Simulation summary

Q: What does DFT-r2SCAN give for Ga10NiPr3 in Pmmm?
A: The interband ε2 (3 eV) is 22 and the interband ε2 (5 eV) is 9.2.

Q: What does DFT-r2SCAN give for B6Nb2TiV2 in Cmmm?
A: The interband ε2 (0.5 eV) is 73, the interband ε2 (0.75 eV) is 53, the interband ε2 (1 eV) is 42, the interband ε2 (1.25 eV) is 33, the interband ε2 (1.5 eV) is 28 and the interband ε2 (2 eV) is 19.

Q: What does DFT-r2SCAN give for Ir9NbZr2 in P4/mmm?
A: The interband ε2 (3 eV) is 27 and the interband ε2 (5 eV) is 13.

Task: estimate the DFT-r2SCAN result for C2ScTa2 in C2/c.
Answer: interband ε2 (3 eV) 11 and interband ε2 (5 eV) 8.7

Task: estimate the DFT-r2SCAN result for Hf4Ir3Pd in Pm.
Answer: interband ε2 (3 eV) 18 and interband ε2 (5 eV) 14

Q: What does DFT-r2SCAN give for Ir2Zn3Zr3 in P-62m?
A: The interband ε2 (3 eV) is 14 and the interband ε2 (5 eV) is 8.0.

Task: estimate the r2SCAN+rVV10 result for SeTe2 in P-3m1.
Answer: interband ε2 (0.5 eV) 553, interband ε2 (0.75 eV) 292, interband ε2 (1 eV) 94, interband ε2 (1.25 eV) 40, interband ε2 (1.5 eV) 19 and interband ε2 (2 eV) 6.5

Q: What does DFT-r2SCAN give for Sr2Pt4Sn3Sb in P-4m2?
A: The interband ε2 (3 eV) is 5.8 and the interband ε2 (5 eV) is 7.0.